First-principles data

DD-PBE0 on HSE06 geometries run on InGaZnO4 (P2/m), Hf(In)–O(i) complex, Ga and Zn ordered in rows, charge 0, spin 1/2, on the In site with 6 O at a mean 2.19 Å, about Cs symmetry, nucleus: Zn with 6 O at 2.02 to 2.26 Å, 2.07 Å from the atom with the most spin (remark: this charge is never the stable one; the isotropic part lacks core polarization) finished: ⁶⁷Zn isotropic hyperfine interaction A_iso = -23.0 MHz, axial hyperfine parameter b(⁶⁷Zn) (where A∥ = a + 2b) = 0.72 MHz
r2SCAN meta-GGA run on α-quartz SiO2 (P3221), C on O's site, charge +2 finished: Bader effective charge of an individual O atom at a distance of 3.2 Å from the defect center = -1.61 e, Bader effective charge of an individual Si atom at a distance of 3.3 Å from the defect center = 3.22 e, Bader effective charge of an individual O atom at a distance of 3.4 Å from the defect center = -1.59 e, Bader effective charge of an individual Si atom at a distance of 3.4 Å from the defect center = 3.22 e, Bader effective charge of an individual O atom at a distance of 3.5 Å from the defect center = -1.61 e, mean QTAIM charge q(O) of 2 atoms 3.8 Å from the centre of the defect = -1.60 e